Simulation summary

According to r2SCAN+rVV10 shifted to the HSE06 gap, Sn₃PS₄Cl₃ in R3 has a zero-frequency electronic refractive index of 2.29, an ε_inf of 5.24, a 589 nm refractive index of 2.44, a static electronic birefringence of 0.220, a birefringence (λ = 589 nm) of 0.302 and an Abbe number of 11.
At the r2SCAN+rVV10 level, Cs8Sb2Te in Immm shows an average Bader charge of Cs of 0.66 e, an average Bader charge of Sb of -1.89 e and an average Bader charge of Te of -1.47 e.
At the r2SCAN+rVV10 level, Cs₄CeAc₃Se₈ in R3̄m shows a size of the spin moment per cerium atom with spin-orbit interaction included of 1.01 Bohr magnetons and a total spin mag. moment incl. SO coupling of 0.99 μB per formula unit.
At the DFT-r2SCAN level, BaYCu₁₀ in Pmmm shows a mean Bader atomic volume of barium of 23.5 Å3, a mean Bader atomic volume of yttrium of 15.2 Å3 and a mean Bader atomic volume of copper of 14.8 Å3.
At the DFT-r2SCAN level, the 99Ru Mössbauer spectrum of Sc₄CoRu₂Sn in R3̄m shows a Ru isomer shift relative to Ru metal of -0.02 mm/s, a Mössbauer quadrupole coupling of ruthenium of -0.07 mm/s, a main component Vzz of the EFG tensor at Ru of -0.89 ×10²¹ V/m² and an EFG asymmetry parameter η at the Ru site of 0.00.
According to r2SCAN+U, K₂TlMoF₆ in P2₁/c has an average Bader charge of K of 0.90 e, an average Bader charge of Tl of 0.88 e, an average Bader charge of Mo of 2.14 e and an average Bader charge of F of -0.80 e.
According to DFT-r2SCAN, Heusler Co₂VGa has a stiffness matrix element C11 of 299 GPa, a stiffness matrix element C12 of 168 GPa and a stiffness matrix element C44 of 150 GPa.
According to DFT-r2SCAN, BaMgAu5Si2 in P4/mmm has an unscreened Drude plasma energy of 5.09 eV, an energy of the lowest plasmon mode of 10.41 eV, a plasmonic quality factor −ε1/ε2 at 633 nm of 0.61, a solar absorptivity of the opaque material of 38 %, a daylight transmittance of a 10 nm film of 30 % and a width of the hyperbolic frequency range of 0.00 eV.
According to DFT-r2SCAN, Ba₃Ni₂Zn₄ in C2/m has a cell volume per atom of 25.2 Å3/atom.
At the r2SCAN+rVV10 level, C₅H₇Cl₃O in P2₁/c shows an energy above the convex hull of 261 meV per atom, a cohesive energy per atom of 4.10 eV per atom and a ρ of 1.66 g/cm3.
At the DFT-r2SCAN level, Y₂Pd₂B₂CN in P4mm shows a K0 of 169 GPa.
According to DFT-r2SCAN, Ca₃Ta₃NbN₈ in R3̄m has an absorption cross section per particle volume (C_abs/V) for a small sphere immersed in water, 400 to 700 nm of 7.3 μm²/μm³ and an absorption cross section per particle volume (C_abs/V) for a small sphere immersed in water, 700 to 1350 nm of 18 μm²/μm³.
At the DFT-r2SCAN level, Sc₆HfIn in P4/mmm shows a N_3d(EF) of Sc in states/(eV·Sc atom) of 0.79, a N_5d(EF) of Hf in states/(eV·Hf atom) of 1.30, a N_5s(EF) of In in states/(eV·In atom) of 0.011 and a N_5p(EF) of In in states/(eV·In atom) of 0.14.
According to DFT-r2SCAN, Ba3Mg2Al7 in R-3m has a R at λ = 450 nm of 63 %, a R at λ = 550 nm of 63 %, a R at λ = 633 nm of 62 % and a R at λ = 650 nm of 62 %.
At the DFT-r2SCAN level, Hf₄FeCu in P4/mmm shows a dNN(Hf–Fe) of 2.73 Å and a dNN(Hf–Cu) of 2.83 Å.
At the r2SCAN+rVV10 shifted to the HSE06 gap level, CsAlSe₂ in C2/c shows a photon energy hν at the 1 per micron onset of direct absorption of 4.46 eV, a calculated absorption onset energy minus bandgap of 0.58 eV, a photon energy hν at the 10 per micron onset of direct absorption of 4.74 eV, a direct contribution to the absorption coefficient at 589 nm of 0.00 per μm and an ideal PCE at 0.5 μm absorber thickness (direct transitions only) of 0.0 %.
According to r2SCAN + SOC, C16H13CuIN2P in P-1 has a spin-orbit-induced spin splitting in the valence band of 0.00 meV, a valence-band spin-splitting coefficient α of 0.00 eV Å, a conduction band spin-splitting energy of 0.00 meV and a spin-splitting parameter α of the conduction band of 0.00 eV Å.
According to DFT-r2SCAN, CaAg₁₁Zn in C2/m has a plasma frequency ωp of 6.10 eV, a vF,rms of 9.51 ×10⁵ m/s, a resistivity–mean free path product (ρλ) of 13.3 ×10⁻¹⁶ Ω m², a minimum plasma energy ħω_p of 5.50 eV, a largest principal plasma frequency of 6.49 eV and a ρλ along the most favorable axis of 12.3 ×10⁻¹⁶ Ω m².
At the r2SCAN+rVV10 level, ordered BiSb₀.₅As₁.₅ in Pmmn shows an absorption cross section per particle volume (C_abs/V) for a small sphere immersed in water, 400 to 700 nm of 3.4 μm²/μm³ and an absorption cross section per particle volume (C_abs/V) for a small sphere immersed in water, 700 to 1350 nm of 0.90 μm²/μm³.
According to DFT-r2SCAN, ordered YPd₂Sn₀.₅Ge₁.₅ in P4̄m2 has an absorption cross section per particle volume (C_abs/V) for a small sphere immersed in water, 400 to 700 nm of 23 μm²/μm³ and an absorption cross section per particle volume (C_abs/V) for a small sphere immersed in water, 700 to 1350 nm of 5.8 μm²/μm³.
According to DFT-r2SCAN, BaRhIn in C2/m has a dNN(Rh–In) of 2.69 Å and a dNN(Ba–Rh) of 2.96 Å.
According to DFT-r2SCAN, Y₂ScRhAl₃Si₂ in Amm2 (remark: metallic, and in good metals electrons carry most of the heat) has a bulk-to-shear modulus ratio of 1.35, a longitudinal speed of sound of 6.82 km/s, a transverse elastic wave velocity vt of 4.17 km/s, an average speed of sound of 4.60 km/s, a θ_Debye of 518 K and a κ_min of 1.2 W/m-K.
According to DFT-r2SCAN, Zr₂Be₂Cd in Cmmm has an absorption cross section per particle volume (C_abs/V) for a small sphere immersed in water, 400 to 700 nm of 17 μm²/μm³ and an absorption cross section per particle volume (C_abs/V) for a small sphere immersed in water, 700 to 1350 nm of 6.0 μm²/μm³.
At the r2SCAN+U level, V₂OF₄ in C2/c shows a main component Vzz of the EFG tensor at V of 2.82 ×10²¹ V/m², an EFG asymmetry parameter η at the V site of 0.78, a magnitude of CQ(V) of 3.55 MHz, a position of the highest-frequency peak in the vanadium NQR spectrum of 0.711 MHz, a main component Vzz of the EFG tensor at O of -1.36 ×10²¹ V/m² and an EFG asymmetry parameter η at the O site of 0.26.